Computed values

| crystal | symmetry | system | method | remark | result |
|---|---|---|---|---|---|
| MnZrO3 (manganese zirconium oxide) | R3c, #161 | +1.5% biaxial strain in the (0001) plane | LDA+U | - | largest spin moment on one atom 4.109 μB |
| CdMoF6 (cadmium molybdenum fluoride) | R-3, #148 | on the lattice of ZnMoF6 | DFT-HSE06 | - | largest spin moment on one atom 1.723 μB |
| CoPt2Pd intermetallic | P4/mmm, #123 | spins parallel | DFT (LDA) | - | largest spin moment on one atom 1.871 μB |
| CaCrCoC2 | I-4m2 | spins parallel | DFT-r2SCAN | doubtful | largest spin moment on one atom 1.210 μB |
| α-O | C2/m | started as C2/m | r2SCAN+D3(BJ) | - | largest spin moment on one atom 0.659 μB |
| Na2NiCrF7 (sodium nickel chromium fluoride) | Imma, #74 | -1% biaxial strain in the (001) plane | DFT-r2SCAN | - | largest spin moment on one atom 2.880 μB; energy relative to the unstrained cell 1.446 meV/atom; mean in-plane stress, positive in tension -1.491 GPa |
| VSn3Se8 (vanadium tin selenide) | P-3m1, #164 | -1.5% biaxial strain in the (0001) plane | HSE06+D3(BJ) | - | largest spin moment on one atom 1.444 μB |
| CsK2NiF6 (cesium potassium nickel fluoride) | P-1, #2 | - | DFT-r2SCAN | - | largest spin moment on one atom 0.890 μB |
| CsRbNiBr5 (cesium rubidium nickel bromide) | Imm2, #44 | - | DFT-PBEsol | - | largest spin moment on one atom 0.642 μB |
| Li2MnAlO4 | Pmn21 | - | DFT-HSE06 | - | largest spin moment on one atom 3.665 μB |
| U2O2Te | I4/mmm, #139 | - | PBEsol+SOC | - | largest spin moment on one atom 2.258 μB; largest orbital moment on one atom, in size 1.677 μB |
| CuFeBr2I2 | P1, #1 | +2% biaxial strain in the (010) plane | mTASK | - | largest spin moment on one atom 3.948 μB |
| EuTi4Fe8 intermetallic | I4/mmm, #139 | - | PBE+U | - | largest spin moment on one atom 6.760 μB |
| HgMnBr6 (mercury manganese bromide) | C2/m, #12 | - | DFT (LDA) | - | largest spin moment on one atom 2.850 μB |
| BaSrScFeO6 | F-43m, #216 | on the lattice of BaSrLaFeO6 | DFT-PBEsol | - | largest spin moment on one atom 2.346 μB |
| AgMnS2 (silver manganese sulfide) | R3m, #160 | - | DFT-HSE06 | doubtful: the result may owe much to the strain of another method's geometry | largest spin moment on one atom 2.124 μB |
| SrFeBi2O6 (strontium iron bismuth oxide) | R3, #146 | spins parallel | DFT-HSE06 | - | largest spin moment on one atom 4.177 μB |
| LiOsAs2O6 | R3, #146 | - | AM05 | doubtful: the smearing may have much effect on the result | largest spin moment on one atom 1.720 μB |
| RbCr5S8 (rubidium chromium sulfide) | C2/m, #12 | +1.5% biaxial strain in the (001) plane, other dimensions held | DFT-r2SCAN | - | largest spin moment on one atom 3.098 μB; energy relative to the unstrained cell 4.235 meV/atom; mean in-plane stress, positive in tension 2.400 GPa |
| TiCoNiAl intermetallic | F-43m, #216 | - | HISS | doubtful | largest spin moment on one atom 1.673 μB |
| Na2IrF6 (sodium hexafluoroiridate(IV)) | P-31m, #162 | - | r2SCAN+rVV10 | - | largest spin moment on one atom 0.600 μB |
| eriochalcite (H4CuO2Cl2) | - | at 5 GPa | TASK | - | largest spin moment on one atom 0.667 μB |
| GdF3 (gadolinium fluoride) | P63/m, #176 | - | HSEsol | - | largest spin moment on one atom 6.879 μB |
| MgMnSe2 (magnesium manganese selenide) | P-4m2, #115 | - | TPSSh | - | largest spin moment on one atom 4.431 μB |